o-HfO2 in No. 29, complex of Hf-site Sc and O-site F, lowest-energy structure taken separately for each charge by r2SCAN (remark: not checked against measurements) -> relaxation volume in charge state -2 with the Fermi level at the valence band maximum 5.3 Å3, relaxation volume in charge state -2 with the Fermi level at the conduction band minimum 1.7 Å3, dE_f/dε_∥ ((001) biaxial strain, tension positive, charge state -2, EF = E_VBM) 9 meV/%, strain coefficient of the formation energy for uniaxial stress along [100], tension positive, charge state q = -2, EF = VBM 39 meV/%
gaseous SbBr2, name: antimony dibromide by binary-encounter-Bethe (BEB) theory on G0W0 levels//ωB97X-D3(BJ) (remark: not checked against measurements) -> total electron ionization cross section at 70 eV 13.4 Å², total electron ionization cross section at 100 eV 12.3 Å², total electron ionization cross section at 200 eV 8.94 Å², total electron ionization cross section at 500 eV 4.89 Å², total electron ionization cross section at 1000 eV 2.88 Å²
[Hg(SO4)(OH)(H2O)2]⁻ anion in water, distorted seesaw, singlet, ligand bound by 1 sulfuryl O; ligand, in any protonation state: sulfate by ωB97M-V/SMD//B3LYP-D4 with no outer waters -> Wiberg bond order from Hg to the ligand's sulphuryl O 0.32, WBO(Hg–OH) 0.48
wurtzite GaN with Mg on 25% of the cation sites and Mo on 8.33% of the cation sites, stress-free, one quasi-random Ga32Mg12Mo4N48 cell, uniform polarization reversal through the layered hexagonal structure by HSE06 on r2SCAN+rVV10 geometries (remark: an electronic state is unsure; a structure has almost no gap, so the k-mesh may be too coarse) -> calculated energy gap (at the transition state) 0.50 eV
ZrSi2 in No. 63, interstitial O diffusion by r2SCAN+rVV10 on rescaled r2SCAN geometries (remark: not checked against measurements; an unconverged hop may be higher) -> migration energy for three-dimensional diffusion excluding zero-point energy 1.42 eV, ZPE-corrected 3D migration barrier (ZPE from r2SCAN) 1.40 eV
amorphous ternary oxide containing indium and gallium in a mole ratio of 1 to 5, O atom (neighbours Ga at 1.85 Å (which has 4 O), Ga at 1.91 Å (5 O), Ga at 2.10 Å (5 O); 2.45 Å from the defect) at interstitial H (charge -1; as H on metal; nearest metals Ga at 1.5 Å, Ga at 2.6 Å, Ga at 2.7 Å, In at 2.8 Å and Ga at 3.1 Å) by LAK on r2SCAN geometries (remark: such values missed their lab check; a learned potential made the glass; usually not the lowest form at this charge; includes a lasting rearrangement of the glass) -> electric quadrupole coupling constant C_Q of the O-17 nucleus 5.55 MHz, η (EFG) 0.63
the aqueous cleavage of the Sc-N bond of Sc(OH)F(H2O)-NHSc(OH)2(H2O) (a cluster model of ScN) by OH⁻, 3 further explicit waters, etchant at 1 mol/L, hydrolysis by PBE0-D3(BJ)/SMD//B3LYP-D4 (remark: this method missed its lab check; the change with temperature is unreliable; the metal has fewer neighbors than in many solids, so may react far more easily than its film; the metal may hold too few waters; ωB97M-V's barriers on metals are below measured ones; forms with a further bridge, which can be much lower, were left out) -> common logarithm of the transition-state theory (TST) rate per bond per second in 1 molar etchant at 80 °C 5.7
freestanding (001)-oriented ZrO2 thin film 6 cation layers thick, cut from the ferroelectric orthorhombic Pca2_1 phase, polar axis c, with 2 × (OH⁻ added on the positive face and H⁺ added on the negative face) per 27 Å² cell, faces named by its polarization as cut by r2SCAN on r2SCAN+rVV10 geometries (remark: not checked against measurements; the film left that phase as it relaxed, and what it became depends on the search; rough, as the bare film leaves this phase) -> reaction energy relative to the bare film per pair of charges added to the surfaces, with uptake of H2O (negative if favorable) -1.940 eV
cyclo[CH2CHCHCHCHCH] surface species on rhodium (100) by rev-vdW-DF2 -> minimum bond length from adsorbed-species carbon to surface rhodium 2.12 Å, maximum C-C bond length within the adsorbate 1.52 Å
anatase TiO2 in No. 141, complex of O-site N and O-site N, charge +1, spin 1/2, about Cs symmetry, nucleus: Ti with 5 O at 1.93 to 2.01 Å and 1 N at 2.05 Å, 2.05 Å from the atom with the most spin by r2SCAN on HSE06 geometries (remark: not checked against measurements; this charge is never the stable one) -> ⁴⁷Ti quadrupolar coupling constant 15.0 MHz
alpha-Al2O3 in No. 167, O-site As, defect charge of -1 by r2SCAN + T-matrix (remark: not checked against measurements; the defect's scattering is probably a little low; a charged defect's resonance can depend on the cell's size) -> frequency of the lowest phonon-scattering resonance, sharp or broad, determined from scattering phase shifts 3.5 THz
hydroxylated w-ZnO(0001) with a bridging OH coverage of 5.6 nm⁻², surface O atom (bonded to H and 2 Zn; donating an H bond to O; 0.1 Å above the adsorbate-free surface's top heavy atom) beside the adsorbed product of the step O-H* + Ga(NMe2)3 → O-Ga(NMe2)2* + HNMe2, adsorption density 0.92 nm⁻² by r2SCAN ΔSCF on r2SCAN+rVV10 geometries (remark: its lab check passed, but had no case like this; the slab has an unscreened polarization field; the slab's own field lowers the top's lines by roughly 0.2 eV against the substrate's; the product may have lower forms) -> initial-state component of the O 1s binding energy shift with respect to the substrate line -0.58 eV